Compound; Space group; Case; Method; Remark; Result
Sr3Cu2Fe2As4; P-3m1; neutral Cu vacancy, 33-atom cell, from the pure elements; BEEF-vdW; doubtful: it includes the strain energy of another functional's geometry; formation energy E_f 0.4 eV
red lead (Pb3O4); -; Ir atom occupying a Pb lattice site (Ir_Pb) (6-fold site), sublattice concentration 1/12; r2SCAN+rVV10; -; "M_tot per cell 1 μB; highest spin moment of any atom 0.520 μB"